DFT results

Zr3C2 (space group C2/m) by r²SCAN -> avg. NN distance at the Zr site (4 neighbors) 2.324 Å
Pt2SeS (space group Fmmm), uniaxially strained by -2.25% along [100] by r²SCAN -> volume 19.9 Å3/atom
AlGa3Sb2PN (space group Pm) by HSE -> DOS within ~0.4 eV of EF 0.080 states/eV per atom, G_VRH 45.70 GPa, polycrystalline Young's modulus (Hill) 114.2 GPa, maximum zone-centre vibrational frequency of the computational cell 528.6 cm⁻¹, mixing enthalpy with respect to Pmm2 Ga3AlSb3N and Pmm2 Ga3AlP3N 13.38 meV per atom, VRH Poisson's ratio 0.249
CaRh2B2 (space group Fddd) by LAK -> DOS within ~0.2 eV of EF 0.171 states/eV per atom